Formula	System	Method	Remark	Result
uncovered (0001) face of ruthenium	O atom (in CO; bonded to C) of reacted W(CO)6 (split into C5O5W (on Ru) and CO (on Ru)), coverage 0.99 per nm²	r2SCAN ΔSCF on r2SCAN+rVV10 geometries	its lab check passed, but had no case like this; other products may be lower	oxygen 1s electron binding energy below the Fermi level after calibration against a single experimental peak 530.31 eV
clean TiN(100) surface	O atom (bonded to H and C, and to Ti of the surface; donating an H bond to O) of intact adsorbed hexafluoroacetylacetone (enol), coverage 0.86 per nm²	r2SCAN ΔSCF on r2SCAN+rVV10 geometries	its lab check passed, but had no case like this; at best metastable, as a reacted form is lower	oxygen 1s electron binding energy below the Fermi level after calibration against a single experimental peak 533.49 eV
pristine am-InGaZnO4 surface	surface O atom (bonded to Ga, and to C of the adsorbate; level with the adsorbate-free surface's top heavy atom) beside intact adsorbed hexafluoroacetylacetone (enol), coverage 0.86 per nm²	HSE06 ΔSCF on r2SCAN+rVV10 geometries	its lab check passed, but had no case like this; one small patch, and a learned potential made the glass; at best metastable, as a reacted form is lower; a bond of the surface opens	O 1s BE (vs. E_vac of the adsorbate-free surface, one-point calibration to experiment) 537.79 eV; O 1s binding energy shift relative to the substrate peak 1.74 eV
α-cristobalite SiO2(101) with 4.9 single silanols per nm²	surface O atom (bonded to Si, and to Si of the adsorbate; level with the adsorbate-free surface's top heavy atom) beside the adsorbed product of the step O-H* + SiH(NMe2)3 → O-SiH(NMe2)2* + HNMe2, coverage 0.61 per nm²	PBEsol ΔSCF on r2SCAN+rVV10 geometries	its lab check passed, but had no case like this; the product may have lower forms	O 1s BE (vs. E_vac of the adsorbate-free surface, one-point calibration to experiment) 537.82 eV; O 1s binding energy shift relative to the substrate peak -0.12 eV
hydroxylated m-HfO2(-111) slab with 2.3 singly coordinated and 2.3 bridge-bonded OH groups per nm² of surface	surface O atom (bonded to 2 Hf, and to B of the adsorbate; 0.6 Å below the adsorbate-free surface's top heavy atom) beside intact adsorbed BCl3, coverage 0.76 per nm²	HSE06 ΔSCF on r2SCAN+rVV10 geometries	its lab check passed, but had no case like this; a bond of the surface opens	O 1s BE (vs. E_vac of the adsorbate-free surface, one-point calibration to experiment) 536.20 eV; O 1s binding energy shift relative to the substrate peak 1.01 eV
Ir(111), with a quarter layer of O in fcc hollows (2×2)	surface O atom (bonded to Ir, and to C of the adsorbate; 0.7 Å above the adsorbate-free surface's top heavy atom) beside intact adsorbed acetylacetone (enol), coverage 0.98 per nm²	PBEsol ΔSCF on r2SCAN+rVV10 geometries	its lab check passed, but had no case like this; a bond of the surface opens	oxygen 1s electron binding energy below the Fermi level after calibration against a single experimental peak 530.29 eV
uncovered (110) face of tungsten	O atom (in C5MoO5; bonded to C; one of 3 alike) of the adsorbed product of the step Mo(CO)6 → Mo(CO)5* + CO*, coverage 0.88 per nm²	r2SCAN ΔSCF on r2SCAN+rVV10 geometries	its lab check passed, but had no case like this; the product may have lower forms; a charge-transfer final state, so the main line may lie higher	oxygen 1s electron binding energy below the Fermi level after calibration against a single experimental peak 532.41 eV
amorphous HfO2 and amorphous SiO2 between TiN(001) electrodes with 1.7 more O per nm²	mean line of the regular O atoms 3 to 5.5 Å from the metal in the amorphous SiO2 in a stack	LAK ΔSCF on r2SCAN geometries	one small model of the interface; the oxide's binding energies are probably too high	O 1s CEBE (zero at EF, scale calibrated to one measured line) 532.76 eV
hydroxylated α-Al2O3(0001) surface with 15.3 bridging OH groups per nm²	surface O atom (bonded to H and 2 Al, and to Zr of the adsorbate; donating an H bond to O; 0.1 Å above the adsorbate-free surface's top heavy atom; one of 2 alike) beside the adsorbed product of the step O-H* + Zr(NMe2)4 → O-Zr(NMe2)3* + HNMe2, coverage 0.73 per nm²	HSE06 ΔSCF on r2SCAN+rVV10 geometries	its lab check passed, but had no case like this; the product may have lower forms	O 1s BE (vs. E_vac of the adsorbate-free surface, one-point calibration to experiment) 535.72 eV; O 1s binding energy shift relative to the substrate peak 1.56 eV
TiN(001)/monoclinic ZrO2(010)/TiN(001) capacitor with excess oxygen (5.5 atoms/nm²)	O atom (bonded to 1 Ti at 1.78 Å and 1 Zr at 2.04 Å with an angle of 149°; 2.0 Å from the defect's centre; 2.0 Å into the monoclinic ZrO2(010) from the electrode's outer plane) at a Ti vacancy (in the electrode's outer plane) in a stack	LAK ΔSCF on r2SCAN geometries	atoms' shifts narrowly missed their lab check; one small model of the interface; includes a wider rearrangement of the stack; atoms move off their sites; the oxide's binding energies are probably too high	O 1s CEBE (zero at EF, scale calibrated to one measured line) 530.24 eV
bare r-SnO2(110) (rutile phase)	O atom (in ClMoO2; bonded to Mo) of the adsorbed product of the step MoO2Cl2 → MoO2Cl* + Cl*, coverage 0.78 per nm²	HSE06 ΔSCF on r2SCAN+rVV10 geometries	its lab check passed, but had no case like this; the product may have lower forms; less sure, as electrons probably drifted into a level that the hole pulls down	O 1s BE (vs. E_vac of the adsorbate-free surface, one-point calibration to experiment) 537.77 eV; O 1s binding energy shift relative to the substrate peak 0.77 eV
4H-SiC(0001), with one OH on each top Si atom	surface O atom (bonded to Si, and to Zr of the adsorbate; 0.1 Å above the adsorbate-free surface's top heavy atom) beside reacted Zr(NMe2)4 (turned into C8H26N4Zr (with H2 from the slab, on O)), coverage 1.02 per nm²	PBEsol ΔSCF on r2SCAN+rVV10 geometries	its lab check passed, but had no case like this; an idealized termination; other products may be lower	O 1s BE (vs. E_vac of the adsorbate-free surface, one-point calibration to experiment) 535.05 eV
bare tetragonal SrTiO3(001), SrO-ended	-	r2SCAN ΔSCF on r2SCAN+rVV10 geometries	its lab check passed, but had no case like this; the real surface's full reconstruction is left out	bulk-like O 1s binding energy at about 4 Å depth (vacuum-level reference, calibrated using one measured line) 531.44 eV
hydroxylated wurtzite ZnO(0001) surface with 5.6 OH per nm² in bridge sites	surface O atom (bonded to Zn, and to Hf of the adsorbate; 0.6 Å above the adsorbate-free surface's top heavy atom) beside the adsorbed product of the step O-H* + HfCl4 → O-HfCl3* + HCl, coverage 0.92 per nm²	PBEsol ΔSCF on r2SCAN+rVV10 geometries	its lab check passed, but had no case like this; the slab has an unscreened polarization field; the slab's own field lowers the top's lines by roughly 0.2 eV against the substrate's; the product may have lower forms	O 1s BE (vs. E_vac of the adsorbate-free surface, one-point calibration to experiment) 532.67 eV; O 1s binding energy shift relative to the substrate peak -0.86 eV
Mo(110), with half a layer of O in threefold hollows (2×1)	O atom (in C2F3O2; bonded to C, and to 3 Mo of the surface) of reacted CF3COOH (split into C2F3O2 (on Mo) and H (on Mo)), coverage 0.89 per nm²	PBEsol ΔSCF on r2SCAN+rVV10 geometries	its lab check passed, but had no case like this; other products may be lower	oxygen 1s electron binding energy below the Fermi level after calibration against a single experimental peak 532.46 eV
β-Ga2O3 (010) surface without adsorbates	surface O atom (bonded to 2 Ga, and to Mo of the adsorbate; 0.1 Å above the adsorbate-free surface's top heavy atom) beside the adsorbed product of the step MoO2Cl2 → MoO2Cl* + Cl*, coverage 0.73 per nm²	r2SCAN ΔSCF on r2SCAN+rVV10 geometries	its lab check passed, but had no case like this; the surface is metastable, as it has a lower form; the product may have lower forms	O 1s BE (vs. E_vac of the adsorbate-free surface, one-point calibration to experiment) 537.39 eV; O 1s binding energy shift relative to the substrate peak 1.05 eV; initial-state part of BE(O 1s) − BE(substrate O 1s) 1.42 eV; final-state contribution to the O 1s core-level shift relative to the substrate peak -0.37 eV
monoclinic HfO2(001) sandwiched between Ti3AlC(001) electrodes	O atom (bonded to 3 Hf at 2.06 to 2.11 Å; 4.9 Å into the monoclinic HfO2(001) from the electrode's outer plane) in a stack	LAK ΔSCF on r2SCAN geometries	atoms' shifts narrowly missed their lab check; one small model of the interface; the stack's own moments are left out; the oxide's binding energies are probably too high	O 1s CEBE (zero at EF, scale calibrated to one measured line) 531.75 eV
TiN(001)/amorphous Ta2O5/TiN(001)	O atom (bonded to 3 Ta at 1.97 to 2.75 Å and 1 Ti at 2.07 Å; 2.1 Å into the amorphous Ta2O5 from the electrode's outer plane) in a stack	LAK ΔSCF on r2SCAN geometries	atoms' shifts narrowly missed their lab check; one small model of the interface; the oxide's binding energies are probably too high	O 1s CEBE (zero at EF, scale calibrated to one measured line) 530.76 eV
clean NiAl(110) surface	O atom (bonded to C and Si, and to Al of the surface; O-C 1.45 Å, O-Si 1.74 Å, O-surface Al 2.07 Å) of intact adsorbed Si(OEt)4, coverage 1.08 per nm²	PBEsol ΔSCF on r2SCAN+rVV10 geometries	its lab check passed, but had no case like this; partly dissociated, with a bond stretched by over 18%	oxygen 1s electron binding energy below the Fermi level after calibration against a single experimental peak 532.61 eV
dimerized (100) face of Si0.5Ge0.5, each dimer carrying OH on its silicon atom and H on its germanium atom, with the OH groups zigzagging from side to side along the row	surface O atom (bonded to Si, and to Mo of the adsorbate; level with the adsorbate-free surface's top heavy atom) beside the adsorbed product of the step O-H* + MoO2Cl2 → O-MoO2Cl* + HCl, coverage 0.82 per nm²	HSE06 ΔSCF on r2SCAN+rVV10 geometries	its lab check passed, but had no case like this; one random arrangement of the alloy; the product may have lower forms; less sure, as electrons probably drifted into a level that the hole pulls down	O 1s BE (vs. E_vac of the adsorbate-free surface, one-point calibration to experiment) 536.50 eV
adsorbate-free Si(100) with buckled Si-Si dimers in a p(2×2) arrangement	O atom (bonded to H and Si, and to Si of the surface) of intact adsorbed SiMe3(OH), coverage 0.85 per nm²	r2SCAN ΔSCF on r2SCAN+rVV10 geometries	its lab check passed, but had no case like this; at best metastable, as a reacted form is lower	O 1s BE (vs. E_vac of the adsorbate-free surface, one-point calibration to experiment) 539.06 eV
ZrO2(-111) (monoclinic, hydroxylated, bridging OH at 4.5 nm⁻²)	surface O atom (bonded to 2 H and Zr; donating an H bond to O; 0.9 Å above the adsorbate-free surface's top heavy atom) beside reacted BuPO3H2 (split into C4H10O3P (on Zr) and H (on O)), coverage 0.75 per nm²	PBEsol ΔSCF on r2SCAN+rVV10 geometries	its lab check passed, but had no case like this; other products may be lower	O 1s BE (vs. E_vac of the adsorbate-free surface, one-point calibration to experiment) 537.87 eV; O 1s binding energy shift relative to the substrate peak 3.04 eV
clean MgO(100) surface	surface O atom (bonded to 5 Mg, and to In of the adsorbate; 0.2 Å above the adsorbate-free surface's top heavy atom) beside intact adsorbed InMe3, coverage 0.71 per nm²	r2SCAN ΔSCF on r2SCAN+rVV10 geometries	its lab check passed, but had no case like this	O 1s BE (vs. E_vac of the adsorbate-free surface, one-point calibration to experiment) 534.18 eV; O 1s binding energy shift relative to the substrate peak 0.31 eV; initial-state part of BE(O 1s) − BE(substrate O 1s) 0.75 eV; final-state contribution to the O 1s core-level shift relative to the substrate peak -0.44 eV
amorphous SiO2 between Mo(110) electrodes with 1.8 more O per nm²	mean line of the regular O atoms 3 to 5.5 Å from the metal in the amorphous SiO2 in a stack	PBEsol ΔSCF on r2SCAN geometries	one small model of the interface; the stack has a lower, rebuilt form; the oxide's binding energies are probably too high	O 1s CEBE (zero at EF, scale calibrated to one measured line) 532.40 eV